## GeSi4C in P3m1, (11-20) surface, 7.2 Å film
LDA results
E<sub>vac</sub> − E<sub>F</sub>: 4.80 eV